{"compound": "rhombohedral dibismuth tritelluride", "system": "bismuth-site strontium", "method": "HSE06", "distance from the Sr atom to its nearest neighbour, Te (charge -1) [Å]": 3.27, "displacement of the Sr atom from the lattice site (charge -1) [Å]": 0.05}